Computed values

1. C15 Laves phase Pd$_2$Ba (space group Fd-3m): PBE V/N 22 Å^3/atom